Computed values

[r2SCAN] orthorhombic Rb2LiVO4 (space group Cmc2_1, no. 36): V quadrupolar coupling constant C_Q (absolute value) = 3.21 MHz, frequency of the uppermost V NQR line = 0.681 MHz
[r2SCAN] hexagonal VMoIr6 (space group P-6m2, no. 187): Mo quadrupolar coupling constant C_Q (absolute value) = 1.46 MHz, frequency of the uppermost Mo NQR line = 0.437 MHz